Calculated properties

Formula & System & Method & Remark & Dissociation energy D_0 [eV] \\
\hline
loss of Cl⁺ from gas-phase FeCl2(CO)4⁺ leaving neutral FeCl(CO)4 & - & ωB97M-V//ωB97X-D3(BJ) & not checked against measurements; far from the other functionals; the double hybrid and the other functionals disagree & 6.79 \\
H⁺ formation from SrH⁺ by Sr loss in the gas phase & - & ωB97M-V//ωB97X-D3(BJ) & not checked against measurements & 9.92 \\
S atom loss from gas-phase WS3⁻ to give WS2⁻ & - & ωB97M-V//ωB97X-D3(BJ) & not checked against measurements & 5.82 \\
removal of one neutral fluorine atom from MoOF2⁺ in vacuum to leave MoOF⁺ & - & ωB97M-V//ωB97X-D3(BJ) & not checked against measurements & 4.36 \\
gas-phase dissociation ZrCp(NH2)3⁻ → Zr(NH2)3⁻ + Cp & - & ωB97M-V//ωB97X-D3(BJ) & not checked against measurements; more diffuse functions might bind the anion more; the ion is at best metastable & 3.64 \\
dissociation of CF2I2⁻ into CF2I and I⁻ in the gas phase & - & ωB97M-V//ωB97X-D3(BJ) & not checked against measurements & 0.72 \\
gas-phase dissociation WO2Me2⁻ → WO2Me + CH3⁻ & - & ωB97M-V//ωB97X-D3(BJ) & not checked against measurements & 4.80 \\
HSCH2CH2SH⁺(g) → HSCH2CH2S⁺(g, rearranged) + H(g) & parent molecule: 1,2-ethanedithiol & ωB97M-V//ωB97X-D3(BJ) & not checked against measurements & 1.79 \\
gas-phase dissociation GeF4(PH3)⁺ (in loosely held pieces) → GeF3(PH3) + F⁺ & - & ωB97M-V//ωB97X-D3(BJ) & not checked against measurements & 12.86 \\
loss of CO⁺ from gaseous Pt(C2H4)(CO)2⁺ to leave neutral Pt(C2H4)(CO) & - & ωB97M-V//ωB97X-D3(BJ) & not checked against measurements & 7.25 \\
gas-phase dissociation ZnCl(NMe2)⁻ → ZnCl⁻ + NMe2 & - & ωB97M-V//ωB97X-D3(BJ) & not checked against measurements & 1.24 \\
gas-phase dissociation SiHMeCl⁻ → SiHMe⁻ + Cl & - & ωB97M-V//ωB97X-D3(BJ) & not checked against measurements & 4.78 \\
the gas-phase dissociation MoCl5(NH2)⁻ → MoCl5 + NH2⁻ & - & ωB97M-V//ωB97X-D3(BJ) & not checked against measurements; far from the other functionals & 5.22 \\
loss of F⁺ from gas-phase GeHFCl⁺ leaving neutral GeHCl & - & ωB97M-V//ωB97X-D3(BJ) & not checked against measurements & 12.69 \\
loss of NiPr2 from gas-phase SiF3(NiPr2)⁺ to form SiF3⁺ & - & ωB97M-V//ωB97X-D3(BJ) & not checked against measurements & 5.10 \\
gas-phase dissociation InMe3(CO)⁻ → InMe2(CO) + CH3⁻ & - & ωB97M-V//ωB97X-D3(BJ) & not checked against measurements & 3.12 \\
gas-phase dissociation As2⁻ → As⁻ + As & parent molecule: diarsenic & ωB97M-V//ωB97X-D3(BJ) & not checked against measurements & 3.70 \\
loss of Cl⁺ from gas-phase AuCl(NH3)⁺ leaving neutral Au(NH3) & - & ωB97M-V//ωB97X-D3(BJ) & not checked against measurements & 8.30 \\
loss of CO⁺ from gaseous IrF(CO)3⁺ to leave neutral IrF(CO)2 & - & ωB97M-V//ωB97X-D3(BJ) & not checked against measurements & 6.70 \\
F atom loss from gas-phase NbOF2⁻ to give NbOF⁻ & - & ωB97M-V//ωB97X-D3(BJ) & not checked against measurements; a ground state's spin is unsure & 6.56 \\
the gas-phase dissociation HfMeF2⁺ → HfF2 + CH3⁺ & - & ωB97M-V//ωB97X-D3(BJ) & not checked against measurements; the spin-orbit correction may lower a closed shell slightly too much & 5.42 \\
gas-phase dissociation Nb(NtBu)Br3⁺ → NbBr3⁺ + NtBu & - & ωB97M-V//ωB97X-D3(BJ) & not checked against measurements & 4.12 \\
loss of H⁺ from gas-phase SO2H2⁺ leaving neutral HSO2 & - & ωB97M-V//ωB97X-D3(BJ) & not checked against measurements; the ion is at best metastable & 4.71 \\
F atom loss from the rearranged gas-phase WHF5⁺ ion to give WHF4⁺ & - & ωB97M-V//ωB97X-D3(BJ) & not checked against measurements & 4.41 \\
gas-phase dissociation GeH3(tBu)⁺ → GeH3⁺ + tBu & - & ωB97M-V//ωB97X-D3(BJ) & not checked against measurements & 2.16 \\
gas-phase dissociation MgCl(NEt2)⁺ → Mg(NEt2) + Cl⁺ & - & ωB97M-V//ωB97X-D3(BJ) & not checked against measurements & 10.61 \\
the gas-phase dissociation GeHEt3⁺ → GeHEt2⁺ + C2H5 & - & ωB97M-V//ωB97X-D3(BJ) & not checked against measurements & 1.13 \\
the gas-phase dissociation YHCl2⁻ → YCl2⁻ + H & - & ωB97M-V//ωB97X-D3(BJ) & not checked against measurements & 2.68 \\
F atom loss from gas-phase (CF3)2CO⁻ to give CF3C(O)CF2⁻ & parent molecule: hexafluoroacetone & ωB97M-V//ωB97X-D3(BJ) & not checked against measurements & 3.79 \\
the gas-phase dissociation MgCl(NHtBu)⁺ → Mg(NHtBu) + Cl⁺ & - & ωB97M-V//ωB97X-D3(BJ) & not checked against measurements & 10.12 \\
the gas-phase dissociation GaHF⁻ → GaH + F⁻ & - & ωB97M-V//ωB97X-D3(BJ) & not checked against measurements & 2.36 \\
removal of one neutral fluorine atom from SnF2Br⁺ in vacuum to leave SnFBr⁺ & - & ωB97M-V//ωB97X-D3(BJ) & not checked against measurements & 3.63 \\